SnLaSr2Se5 in #36
functional: r²SCAN+rVV10
Drude plasma energy ħΩ_p: 1.82 eV
rms electron group velocity at EF: 3.98 ×10⁵ m/s
ρλ: 64.1 ×10⁻¹⁶ Ω m²
plasma frequency along the direction where it is lowest: 0.18 eV
ħω_p (max): 2.57 eV
ρ × λ (best axis): 33.6 ×10⁻¹⁶ Ω m²

ZrVRu2 in Fm-3m
functional: DFT-r2SCAN
Drude plasma energy ħΩ_p: 3.50 eV
rms electron group velocity at EF: 3.75 ×10⁵ m/s
ρλ: 17.7 ×10⁻¹⁶ Ω m²

In3PdNi2Mg3 in #189
functional: DFT-r2SCAN
Drude plasma energy ħΩ_p: 4.67 eV
rms electron group velocity at EF: 5.93 ×10⁵ m/s
ρλ: 15.2 ×10⁻¹⁶ Ω m²
plasma frequency along the direction where it is lowest: 4.21 eV
ħω_p (max): 4.88 eV
ρ × λ (best axis): 14.9 ×10⁻¹⁶ Ω m²

CoFe2Zr3 in #123
functional: DFT-r2SCAN
Drude plasma energy ħΩ_p: 4.77 eV
rms electron group velocity at EF: 4.27 ×10⁵ m/s
ρλ: 11.1 ×10⁻¹⁶ Ω m²
plasma frequency along the direction where it is lowest: 4.50 eV
ħω_p (max): 4.90 eV
ρ × λ (best axis): 10.3 ×10⁻¹⁶ Ω m²

Sn4GaMg5 in #123
functional: DFT-r2SCAN
Drude plasma energy ħΩ_p: 9.09 eV
rms electron group velocity at EF: 14.0 ×10⁵ m/s
ρλ: 8.69 ×10⁻¹⁶ Ω m²
plasma frequency along the direction where it is lowest: 6.39 eV
ħω_p (max): 10.18 eV
ρ × λ (best axis): 7.22 ×10⁻¹⁶ Ω m²

SnCu2Li in #194
functional: DFT-r2SCAN
Drude plasma energy ħΩ_p: 6.05 eV
rms electron group velocity at EF: 9.95 ×10⁵ m/s
ρλ: 13.6 ×10⁻¹⁶ Ω m²
plasma frequency along the direction where it is lowest: 5.97 eV
ħω_p (max): 6.19 eV
ρ × λ (best axis): 13.0 ×10⁻¹⁶ Ω m²

Ba6SbPo2I3 in C2/m
functional: r²SCAN+rVV10
Drude plasma energy ħΩ_p: 2.98 eV
rms electron group velocity at EF: 6.29 ×10⁵ m/s
ρλ: 35.6 ×10⁻¹⁶ Ω m²
plasma frequency along the direction where it is lowest: 2.87 eV
ħω_p (max): 3.06 eV
ρ × λ (best axis): 33.9 ×10⁻¹⁶ Ω m²

VTa5Sb2 in #115
functional: DFT-r2SCAN
Drude plasma energy ħΩ_p: 2.31 eV
rms electron group velocity at EF: 3.34 ×10⁵ m/s
ρλ: 32.4 ×10⁻¹⁶ Ω m²
plasma frequency along the direction where it is lowest: 2.24 eV
ħω_p (max): 2.34 eV
ρ × λ (best axis): 32.2 ×10⁻¹⁶ Ω m²